Calculated properties

According to rSCAN, HfVSiGe (Pmm2) (remark: doubtful: it includes the strain energy of another functional's geometry) has an E_form of -0.25 eV per atom.
According to PET-OMat-S (machine-learned potential), WMoNi5Ir (Amm2) has an E_form of -0.10 eV per atom.
At the MACE-MPA-0 (machine-learned potential) level, Ga2AlBSb4 (Pm) shows an E_form of 0.05 eV per atom.
At the DFT-r2SCAN level, SiTeI2 (C2/m) (remark: doubtful: it includes the strain energy of another functional's geometry) shows an E_form of 0.00 eV per atom.